Computed values

## gas-phase abstraction Ir(EtCp)(chd) + CH3 → Ir(cyclo[C(CH2CH2)CHCHCHCH])(chd) + CH4, chd: 1,3-cyclohexadiene
PBE0-D3(BJ)//ωB97X-D3(BJ) results
remark: the same calculation in ωB97M-V missed its lab check on transition metals' reaction enthalpies
ΔH of reaction at 298 K: -17.9 kJ mol⁻¹

## the gas-phase reaction TaH(OEt)4 → Ta(OEt)3 + EtOH
r²SCAN-D4//PBE0-D3(BJ) results
remark: not checked against measurements
enthalpy change of the reaction at 298 K: 274.9 kJ mol⁻¹